First-principles data

## SrAu$_2$Ag$_2$(100) [I4/mmm], film 4.1 angstroms in thickness
GGA-PBEsol results
E$_{surf}$: 0.92 J/m2

## AuCuSi [F-43m], (110) surface, 6.1 Å film
DFT-LDA results
remark: doubtful: it includes the strain energy of another functional's geometry
E$_{surf}$: 1.15 J/m2

## Y$_2$IrSi(010) [Amm2], film 6.2 angstroms in thickness
GGA-PBEsol results
E$_{surf}$: 1.48 J/m2

## Cs$_2$IrClBr$_5$(100) [I4mm], film 7.4 angstroms in thickness
GGA-PBEsol results
E$_{surf}$: 0.10 J/m2

## MoAl(110) [Fd$\bar{3}$m], film 8.7 angstroms in thickness
HSEsol results
remark: doubtful: it includes the strain energy of another functional's geometry
E$_{surf}$: 2.45 J/m2

## boron oxide-II(010), film 9.2 angstroms in thickness
r²SCAN results
remark: doubtful: it includes the strain energy of another functional's geometry
E$_{surf}$: 0.64 J/m2
experimental value: B2O3 (phase not stated): mean surface energy = 0.096 J/m² (solid)

## AgCd$_2$AlS$_4$(100) [I$\bar{4}$2m], film 11.5 angstroms in thickness
HSE results
E$_{surf}$: 0.63 J/m2

## ordered Sc$_{0.75}$Al$_{0.25}$N(001) [Pmmn], film 12.3 angstroms in thickness
PET-OMAD-S (machine-learned potential) results
E$_{surf}$: 2.65 J/m2

## Mn$_6$Ge$_2$P(10$\bar{1}$0) [P$\bar{6}$2m], film 5.5 angstroms in thickness
MACE-MPA-0 (machine-learned potential) results
E$_{surf}$: 1.62 J/m2

## Cs$_2$Cd$_2$OSe$_2$(010) [C2/m], film 10.8 angstroms in thickness
DFT-LDA results
remark: doubtful: it includes the strain energy of another functional's geometry
E$_{surf}$: 0.44 J/m2

## ordered Hg$_{0.5}$Zn$_{0.5}$Se(010) [Cm], film 4.1 angstroms in thickness
PET-MAD-S 1.6 (machine-learned potential) results
E$_{surf}$: 0.25 J/m2

## ZrNbSi [Pnma], (010) surface, 5.4 Å film
GGA-PBEsol results
E$_{surf}$: 2.60 J/m2

## CaY2As2 [P4/mbm], (101) surface, 10.5 Å film
HISS results
remark: doubtful: it includes the strain energy of another functional's geometry
E$_{surf}$: 1.29 J/m2

## MnFe$_4$PtNi$_2$(010) [Cm], film 6.8 angstroms in thickness
GGA-PBEsol results
E$_{surf}$: 2.42 J/m2

## ordered SnAs$_{0.8}$P$_{0.2}$(110) [I4/mmm], film 11.3 angstroms in thickness
r2SCAN+SOC results
remark: doubtful: it includes the strain energy of another functional's geometry
E$_{surf}$: 0.36 J/m2

## LaRhGe(010) [C2/m], film 8.8 angstroms in thickness
GGA-PBEsol results
E$_{surf}$: 1.45 J/m2

## TaPt$_5$(010) [Cmmm], film 11.8 angstroms in thickness
EAM (force field) results
E$_{surf}$: 1.88 J/m2

## LaRhGa(100) [P4/nmm], film 6.4 angstroms in thickness
HSE12s results
remark: doubtful: it includes the strain energy of another functional's geometry
E$_{surf}$: 1.06 J/m2

## LiAuC$_2$(11$\bar{2}$0) [P$\bar{6}$m2], film 13.1 angstroms in thickness
r²SCAN results
E$_{surf}$: 0.33 J/m2

## V$_3$WAl$_2$C$_2$(11$\bar{2}$0) [P3m1], film 4.4 angstroms in thickness
r2SCAN+SOC results
remark: doubtful: it includes the strain energy of another functional's geometry
E$_{surf}$: 2.78 J/m2

## Sc$_3$Co$_2$Zn(101) [P4/mmm], film 8.9 angstroms in thickness
r²SCAN results
E$_{surf}$: 2.03 J/m2

## Ca$_2$CuFeO$_3$S(100) [P4/nmm], film 5.6 angstroms in thickness
GGA-PBEsol results
E$_{surf}$: 0.90 J/m2

## CoPdNi$_3$(11$\bar{2}$0) [R3m], film 6.3 angstroms in thickness
MACE-MPA-0 (machine-learned potential) results
E$_{surf}$: 2.08 J/m2

## Mn2Fe4Ni [R-3m], (11-20) surface, 4.8 Å film
PET-OMat-S (machine-learned potential) results
E$_{surf}$: 2.55 J/m2

## CrGe [P6/mmm], (10-10) surface, 14.3 Å film
HISS results
remark: doubtful: it includes the strain energy of another functional's geometry
E$_{surf}$: 1.81 J/m2

## Ir [P63/mmc], (0001) surface, 15.5 Å film
r²SCAN results
E$_{surf}$: 2.60 J/m2

## ordered BeHg$_{0.5}$Zn$_{1.5}$S$_3$(100) [C2], film 11.1 angstroms in thickness
PET-MAD-S 1.6+D3(BJ) (machine-learned potential) results
E$_{surf}$: 0.72 J/m2

## LuAgTe$_2$(001) [P$\bar{4}$2$_1$m], film 9.2 angstroms in thickness
SevenNet-0 (machine-learned potential) results
E$_{surf}$: 0.28 J/m2

## bismuth vanadate(100) [C2], film 12.6 angstroms in thickness
GGA-PBEsol results
E$_{surf}$: 0.40 J/m2

## ruthenium monoboride(110) [I4$_1$md], film 5.0 angstroms in thickness
PET-MAD-S 1.6 (machine-learned potential) results
E$_{surf}$: 3.52 J/m2

## MoRhPt(110) [I4mm], film 7.7 angstroms in thickness
HSE results
remark: doubtful: it includes the strain energy of another functional's geometry
E$_{surf}$: 2.75 J/m2

## TiTaMo$_2$(001) [Cmcm], film 9.0 angstroms in thickness
HSE12 results
remark: doubtful: it includes the strain energy of another functional's geometry
E$_{surf}$: 2.54 J/m2